Computed values

r²SCAN+rVV10 gives fluorite calcium fluoride (110) on fcc platinum (110) (remark: this method missed its lab check) a bulk-crystal DC dielectric constant of the film material in the thickness direction of 7.05 and an electronic contribution to the film material's bulk dielectric constant along the normal of 2.20.
r²SCAN+rVV10 predicts that tetragonal hafnium oxide (001) on hexagonal molybdenum mononitride (10-10) (remark: this method missed its lab check) has a bulk-crystal DC dielectric constant of the film material in the thickness direction of 16.9 and an electronic contribution to the film material's bulk dielectric constant along the normal of 4.48.
r²SCAN+rVV10 gives P42/nmc ZrO2(001) on Im-3m Ta(100) (remark: this method missed its lab check) a bulk-crystal DC dielectric constant of the film material in the thickness direction of 18.1 and an electronic contribution to the film material's bulk dielectric constant along the normal of 4.73.
r²SCAN+rVV10 predicts that cubic barium fluoride (111) on bcc molybdenum (111) (remark: this method missed its lab check) has a bulk-crystal DC dielectric constant of the film material in the thickness direction of 7.33 and an electronic contribution to the film material's bulk dielectric constant along the normal of 2.30.
r²SCAN+rVV10 gives orthorhombic lead zirconate (001) (distorted by relaxation) on cubic nickel monoaluminide (110) (remark: this method missed its lab check) a bulk-crystal DC dielectric constant of the film material in the thickness direction of 89.1 and an electronic contribution to the film material's bulk dielectric constant along the normal of 5.72.
r²SCAN+rVV10 gives tetragonal lanthanum oxychloride (001) on hexagonal cobalt (10-10) (remark: this method missed its lab check) a bulk-crystal DC dielectric constant of the film material in the thickness direction of 10.5 and an electronic contribution to the film material's bulk dielectric constant along the normal of 3.95.
r²SCAN+rVV10 gives hafnium oxide (010) (Pbca) on tetragonal molybdenum dioxide (100), which rearranged (remark: this method missed its lab check) a bulk-crystal DC dielectric constant of the film material in the thickness direction of 22.4 and an electronic contribution to the film material's bulk dielectric constant along the normal of 4.88.
r²SCAN+rVV10 predicts that monoclinic HZO (001) on bcc tungsten (100) (remark: this method missed its lab check) has a bulk-crystal DC dielectric constant of the film material in the thickness direction of 19.9 and an electronic contribution to the film material's bulk dielectric constant along the normal of 4.82.
r²SCAN+rVV10 gives titanium dioxide (101) (P42/mnm) on fcc rhodium (111) (remark: this method missed its lab check) a bulk-crystal DC dielectric constant of the film material in the thickness direction of 476 and an electronic contribution to the film material's bulk dielectric constant along the normal of 7.46.
r²SCAN+rVV10 gives P21 HfZrO4(001) on Fm-3m TiC(100) (remark: this method missed its lab check) a bulk-crystal DC dielectric constant of the film material in the thickness direction of 19.9 and an electronic contribution to the film material's bulk dielectric constant along the normal of 4.82.
r²SCAN+rVV10 predicts that orthorhombic yttrium fluoride (010) on cubic titanium nitride (100) (remark: this method missed its lab check) has a bulk-crystal DC dielectric constant of the film material in the thickness direction of 8.93 and an electronic contribution to the film material's bulk dielectric constant along the normal of 2.59.